DFT results

Within HSEsol, Nb2Pt2Ag5Pd3 (space group No. 8) is found to have a computed band gap of 0.00 eV.